First-principles data

Calculations on Be4As2S [No. 115] with DFT-HSE06 yield a computed E_g of 1.27 eV.